- HfZrTiSSe5 in P1, #1: HSE06+D3(BJ) energy relative to the composition-weighted average of Hf2ZrSSe5 and ZrTi2SSe5 in their Cm forms 8.020 meV atom⁻¹